First-principles data

| Compound | Space group | Method | E_form [eV per atom] |
|---|---|---|---|
| K3Mo2O8 | C2/m | r2SCAN+U | -2.00 |